Within PBEsol ΔSCF on r2SCAN+rVV10 geometries, an Al atom (in C2H6Al; bonded to 2 C, and to 2 O of the surface) of reacted AlMe3 (split into C2H6Al (on O) and CH3 (on Al)) on non-crystalline Al2O3 carrying 7.2 OH per nm² of surface (coverage 0.90 per nm²) (remark: its lab check passed, but had no case like this; one small patch, and a learned potential made the glass; the surface is metastable, as it has a lower form; other products may be lower) is found to have an aluminum 2p3/2 core-electron binding energy shift (ΔCEBE) from the same level in the substrate of -0.74 eV.
Within HSE06 ΔSCF on r2SCAN+rVV10 geometries, a surface Al atom (bonded to 3 N, and to C of the adsorbate; level with the adsorbate-free surface's top heavy atom) beside reacted AlMe3 (split into C2H6Al (on Al and N) and CH3 (on Al)) on bare AlN(10-10) (coverage 1.08 per nm²) (remark: its lab check passed, but had no case like this; other products may be lower) is found to have an aluminum 2p3/2 core-electron binding energy shift (ΔCEBE) from the same level in the substrate of 0.81 eV.